Simulation summary

According to r2SCAN, SrIn₅ [P6/mmm] has a formation energy of -0.30 eV/atom.
At the MACE-MPA-0 (machine-learned potential) level, Pt₃Cu₂Ge [Cmmm] shows a formation energy of -0.27 eV/atom.